[DFT (r2SCAN)] ZrO2:In (Pca2₁, 6.25% cation-site substitution, 1.56% of O sites vacant for charge balance), (111)-oriented film at -2% biaxial strain, single Zr30In2O63 special quasirandom structure, lowest unconstrained polarization-switching path found for 32 formula units (remark: not checked against measurements): energy barrier to polarisation reversal, ΔEb = 16.3 meV per formula unit
[DFT (r2SCAN)] wurtzite GaN with Li on 8.33% of the cation sites and Ta on 8.33% of the cation sites, stress-free, one quasi-random Ga40Li4Ta4N48 cell, lowest unconstrained path found for polarization reversal in 48 formula units (remark: not checked against measurements): energy barrier to polarisation reversal, ΔEb = 78.4 meV per formula unit
[DFT (r2SCAN)] wurtzite-type BeO, stress-free, uniform polarization reversal through the layered hexagonal structure (remark: not checked against measurements; the saddle didn't fully converge): energy barrier to polarisation reversal, ΔEb = 273.0 meV per formula unit
[r²SCAN+rVV10] wurtzite-type GaN containing 4.17 at.% substitutional arsenic on an anion basis, stress-free conditions, Ga48N46As2 computational cell, 48 formula units reversing polarization by the lowest-barrier unconstrained path located (remark: not checked against measurements): energy barrier to polarisation reversal, ΔEb = 116.9 meV per formula unit
[HSE06 on r²SCAN+rVV10 geometries] HfO2:La (Pca2₁, 6.25% cation-site substitution, 1.56% of O sites vacant for charge balance), (111) thin film, in-plane biaxial strain 0%, one Hf30La2O63 quasirandom supercell, homogeneous ferroelectric switching with the path passing through the tetragonal polymorph (remark: not checked against measurements; the tetragonal structure is distorted): energy barrier to polarisation reversal, ΔEb = 64.9 meV per formula unit
[r²SCAN+rVV10] wurtzite Al0.67Sc0.33N with Ca on 8.33% of the cation sites and Hf on 8.33% of the cation sites, stress-free, one quasi-random Al24Sc16Hf4Ca4N48 cell, lowest unconstrained path found for polarization reversal in 48 formula units (remark: not checked against measurements): energy barrier to polarisation reversal, ΔEb = 38.1 meV per formula unit
[r²SCAN+rVV10] wurtzite ZnO with 4.17% Na on the cation sublattice compensated by V_O on 2.08% of O sites, no applied stress, one quasirandom Zn46Na2O47 supercell, lowest-energy route found for polarity inversion of 48 f.u., path unconstrained (remark: not checked against measurements): energy barrier to polarisation reversal, ΔEb = 55.2 meV per formula unit
[DFT (LDA)] wurtzite AlN with Li on 12.5% of the cation sites and P on 12.5% of the cation sites, stress-free, one quasi-random Al36Li6P6N48 cell, lowest unconstrained path found for polarization reversal in 48 formula units (remark: not checked against measurements): energy barrier to polarisation reversal, ΔEb = 47.9 meV per formula unit
[DFT (r2SCAN)] Ti-substituted Pca2₁ Hf0.25Zr0.75O2, 6.25% of cation sites, fully relaxed at zero stress, one Zr23Hf7Ti2O64 special quasirandom structure, uniform switching path that exchanges the polar and spacer layers (remark: not checked against measurements; another path to the same state is lower): energy barrier to polarisation reversal, ΔEb = 50.5 meV per formula unit
[DFT (PBEsol)] Hf0.5Zr0.5O2:Er (Pca2₁, 6.25% cation-site substitution, 1.56% of O sites vacant for charge balance), (111) epitaxial film, biaxial strain of 0%, alloy modelled by one Hf15Zr15Er2O63 SQS, spatially uniform switching by oxygen transit through the metal planes, via Pbcm (remark: not checked against measurements): energy barrier to polarisation reversal, ΔEb = 150.8 meV per formula unit, energy of the polarization-reversed state with respect to the starting state, for a fixed dopant arrangement = 3.1 meV per formula unit, spontaneous polarization Ps (half the switched charge along c) = 66.3 μC cm⁻²
[DFT (PBEsol)] Sn-substituted Pca2₁ HfO2, 6.25% of cation sites, (001) epitaxial film, biaxial strain of 0%, alloy modelled by one Hf30Sn2O64 SQS, spatially uniform switching by oxygen transit through the metal planes, via Pbcm (remark: not checked against measurements): energy barrier to polarisation reversal, ΔEb = 170.3 meV per formula unit, energy of the polarization-reversed state with respect to the starting state, for a fixed dopant arrangement = 0.2 meV per formula unit, spontaneous polarization Ps (half the switched charge along c) = 69.2 μC cm⁻²
[DFT (r2SCAN)] La,H-codoped polar orthorhombic Hf0.5Zr0.5O2 (Pca2₁) with La on 3.12% of cation sites and H on 1.56% of anion sites, zero pressure, single Zr16Hf15LaO63H SQS realization, uniform (no nucleation or domain walls) switching through the tetragonal phase (remark: not checked against measurements): energy barrier to polarisation reversal, ΔEb = 61.4 meV per formula unit, energy of the polarization-reversed state with respect to the starting state, for a fixed dopant arrangement = 13.4 meV per formula unit, spontaneous polarization Ps (half the switched charge along c) = 49.3 μC cm⁻²
[DFT (PBEsol)] wurtzite GaN with In on 8.33% of the cation sites, (0001) film at -3% biaxial strain, one quasi-random Ga44In4N48 cell, lowest unconstrained path found for polarization reversal in 48 formula units (remark: not checked against measurements): energy barrier to polarisation reversal, ΔEb = 126.0 meV per formula unit
[r²SCAN+rVV10] wurtzite GaN with Zn on 37.5% of the cation sites and W on 12.5% of the cation sites, stress-free, one quasi-random Ga24Zn18W6N48 cell, uniform polarization reversal through the layered hexagonal structure (remark: not checked against measurements; a structure has almost no gap, so the k-mesh may be too coarse; an electronic state is unsure): energy barrier to polarisation reversal, ΔEb = 214.3 meV per formula unit, energy of the polarization-reversed state with respect to the starting state, for a fixed dopant arrangement = 9.1 meV per formula unit
[DFT (LDA)] wurtzite AlN with Mg on 8.33% of the cation sites and Zr on 8.33% of the cation sites, (0001) film at -2% biaxial strain, one quasi-random Al40Mg4Zr4N48 cell, lowest unconstrained path found for polarization reversal in 48 formula units (remark: not checked against measurements): energy barrier to polarisation reversal, ΔEb = 92.1 meV per formula unit
[DFT (LDA)] ZrO2:La (Pca2₁, 6.25% cation-site substitution, 1.56% of O sites vacant for charge balance), (111) epitaxial film, biaxial strain of 0%, alloy modelled by one Zr30La2O63 SQS, spatially uniform switching by oxygen transit through the metal planes, via Pbcm (remark: not checked against measurements): energy barrier to polarisation reversal, ΔEb = 125.9 meV per formula unit, energy of the polarization-reversed state with respect to the starting state, for a fixed dopant arrangement = 4.3 meV per formula unit, spontaneous polarization Ps (half the switched charge along c) = 65.7 μC cm⁻²
[DFT (LDA)] Sn-substituted Pca2₁ Hf0.5Zr0.5O2, 6.25% of cation sites, (001) film, -2% biaxial strain, Hf15Zr15Sn2O64 SQS cell, homogeneous polarization switching with polar and spacer layers interchanged (remark: not checked against measurements): energy barrier to polarisation reversal, ΔEb = 57.1 meV per formula unit, energy of the polarization-reversed state with respect to the starting state, for a fixed dopant arrangement = 0.1 meV per formula unit, spontaneous polarization Ps (half the switched charge along c) = 61.1 μC cm⁻²
[r²SCAN+rVV10] Ta,N-codoped polar orthorhombic Hf0.5Zr0.5O2 (Pca2₁) with Ta on 12.5% of cation sites and N on 6.25% of anion sites, fully relaxed at zero stress, one Hf14Zr14Ta4O60N4 special quasirandom structure, uniform switching path that exchanges the polar and spacer layers (remark: not checked against measurements; another path to the same state is lower): energy barrier to polarisation reversal, ΔEb = 96.8 meV per formula unit
[DFT (LDA)] Zn/Zr co-substituted wurtzite AlN with cation-site fractions of 8.33% Zn and 8.33% Zr, (0001)-oriented film at +1% biaxial strain, single Al40Zn4Zr4N48 special quasirandom structure, lowest unconstrained polarization-switching path found for 48 formula units (remark: not checked against measurements): energy barrier to polarisation reversal, ΔEb = 79.9 meV per formula unit
[DFT (r2SCAN)] polar orthorhombic (Pca21) Hf0.5Zr0.5O2 with Mg on 6.25% of the cation sites and Nb on 12.5% of the cation sites, stress-free, one quasi-random Hf13Zr13Nb4Mg2O64 cell, uniform polarization reversal with the polar and spacer layers swapping roles (remark: not checked against measurements): energy barrier to polarisation reversal, ΔEb = 40.1 meV per formula unit, energy of the polarization-reversed state with respect to the starting state, for a fixed dopant arrangement = 1.0 meV per formula unit, spontaneous polarization Ps (half the switched charge along c) = 50.6 μC cm⁻²
[HSE06 on r²SCAN+rVV10 geometries] Zn/Ge co-substituted wurtzite GaN with cation-site fractions of 4.17% Zn and 4.17% Ge, σ = 0, Ga44Zn2Ge2N48 SQS (one configuration), homogeneous P reversal, wurtzite → h-BN-like → inverted wurtzite (remark: not checked against measurements): energy barrier to polarisation reversal, ΔEb = 481.0 meV per formula unit
[DFT (LDA)] Na/Al co-substituted wurtzite ZnO with cation-site fractions of 25% Na and 25% Al, σ = 0, Zn24Na12Al12O48 SQS (one configuration), homogeneous P reversal, wurtzite → h-BN-like → inverted wurtzite (remark: not checked against measurements): energy barrier to polarisation reversal, ΔEb = 37.6 meV per formula unit, energy of the polarization-reversed state with respect to the starting state, for a fixed dopant arrangement = -9.6 meV per formula unit, spontaneous polarization Ps (half the switched charge along c) = 81.4 μC cm⁻²
[DFT (PBEsol)] wurtzite ZnO with Ge on 4.17% of the cation sites and compensating vacancies on 4.17% of the cation sites, stress-free, one quasi-random Zn44Ge2O48 cell, uniform polarization reversal through the layered hexagonal structure (remark: not checked against measurements): energy barrier to polarisation reversal, ΔEb = 91.0 meV per formula unit, energy of the polarization-reversed state with respect to the starting state, for a fixed dopant arrangement = 0.0 meV per formula unit, spontaneous polarization Ps (half the switched charge along c) = 84.8 μC cm⁻²
[DFT (LDA)] Pca2₁ ZrO2 with Al on 6.25% and Ta on 6.25% of the cation sites, (001) epitaxial film, biaxial strain of 0%, alloy modelled by one Zr28Al2Ta2O64 SQS, spatially uniform switching by oxygen transit through the metal planes, via Pbcm (remark: not checked against measurements): energy barrier to polarisation reversal, ΔEb = 127.8 meV per formula unit, energy of the polarization-reversed state with respect to the starting state, for a fixed dopant arrangement = 3.0 meV per formula unit, spontaneous polarization Ps (half the switched charge along c) = 72.8 μC cm⁻²